{"formula": "cubic MnZrF6", "xc": "r2SCAN+U", "formation energy [eV per atom]": -3.64}